First-principles data

Calculations on rubidium tetrachloroferrate(III) (Cc, No. 9) with r2SCAN+U+rVV10 yield a magnetization M of 0.0 μB per atom.